[r²SCAN] Fe2RuAl2Si3 (#2): volumetric mass density = 5.74 g cm⁻³, formation energy ΔE_cp relative to the most competing phases = 77 meV per atom, cohesive energy per atom = 4.99 eV/atom
[r²SCAN] CuZnTi4N3 (P3m1): volume = 11.4 Å^3/atom